{"compound": "Pt2GeSi", "space_group": "Pmc21", "system": "neutral platinum-site vacancy (VPt) (site 3 of 4), 32-atom supercell", "method": "rMS-RPBEl", "average DOS within approximately ±0.4 eV of the Fermi level [states/eV per atom]": 0.268}
{"compound": "CaCu2AlS4", "space_group": "I-42m", "system": "Ge substituting for Al, 1 in 4", "method": "r²SCAN", "average DOS within approximately ±0.4 eV of the Fermi level [states/eV per atom]": 0.349}
{"compound": "Nb3Ni", "space_group": "Pm-3n", "system": "iron replacing nickel (FeNi), 1 of 8 replaced", "method": "r²SCAN", "average DOS within approximately ±0.4 eV of the Fermi level [states/eV per atom]": 1.023}
{"compound": "HfPd6Ag", "space_group": "P4/mmm", "system": "gold replacing palladium (AuPd) (next to 4 Ag and 8 Pd), 1 of 24 replaced", "method": "r2SCAN+SOC", "average DOS within approximately ±0.4 eV of the Fermi level [states/eV per atom]": 0.689}
{"compound": "TiMo2Mn", "space_group": "F-43m", "system": "Ni substituting for Mn, 1 in 8", "method": "HISS", "average DOS within approximately ±0.4 eV of the Fermi level [states/eV per atom]": 0.561}
{"compound": "Mg2RuGa3", "space_group": "R-3m", "system": "neutral magnesium-site vacancy (VMg), 24-atom supercell", "method": "SCAN+rVV10", "average DOS within approximately ±0.4 eV of the Fermi level [states/eV per atom]": 0.381}
{"compound": "Zr2InAl", "space_group": "I-4m2", "method": "r²SCAN", "average DOS within approximately ±0.4 eV of the Fermi level [states/eV per atom]": 0.571}
{"compound": "BaRhPt2Ga4", "space_group": "R-3m", "system": "neutral gallium-site vacancy (VGa) (13-fold site), 32-atom supercell", "method": "r2SCAN+SOC", "average DOS within approximately ±0.4 eV of the Fermi level [states/eV per atom]": 0.402}
{"compound": "dicalcium cuprate", "space_group": "Immm", "method": "r2SCAN+D3(BJ)", "average DOS within approximately ±0.4 eV of the Fermi level [states/eV per atom]": 0.125}
{"compound": "ScHfGa6", "space_group": "P4/mmm", "system": "neutral gallium-site vacancy (VGa) (next to 8 Ga and 4 Sc), 32-atom supercell", "method": "HISS", "average DOS within approximately ±0.4 eV of the Fermi level [states/eV per atom]": 0.271}
{"compound": "La2Rh3Ge", "space_group": "R-3m", "method": "HSE12", "average DOS within approximately ±0.4 eV of the Fermi level [states/eV per atom]": 0.367}
{"compound": "Pt5TlP", "space_group": "P4/mmm", "method": "GGA-PBEsol", "average DOS within approximately ±0.4 eV of the Fermi level [states/eV per atom]": 0.256}